Computed values

Calculations on intact adsorbed BCl3 on dried a-SiO2 with strained, exposed Si atoms and 1.4 free OH groups per nm² (adsorbed at an areal density of 0.69/nm²) with r²SCAN on r²SCAN+rVV10 geometries (remark: one small patch, and a learned potential made the glass; the surface is metastable, as it has a lower form; at best metastable, as a reacted form is lower) yield a vacuum level (VL) shift due to the adsorbate, referenced to the adsorbate-free surface of 0.31 eV.

With HSE06 at r²SCAN's lattice, we obtain for a carbon substitutional neighboring an indium substitutional in c-silicon (charge -1, C3v symmetry, local vibrational mode: the highest of 2, 2-fold degenerate) a harmonic mode frequency ω (64-site supercell, Brillouin zone sampled at one point) of 681 cm-1.